Calculations on Cr1 Se3 Sn1 in R-3, rhombohedral with r2SCAN+rVV10 yield an average chromium spin moment with its induced spin polarisation included of 3 Bohr magnetons. With r2SCAN+U, we obtain for Ba2 Cu2 O10 Pt1 Sr1 Y2 in C2/m, monoclinic an average copper spin moment with its induced spin polarisation included of 1 Bohr magnetons.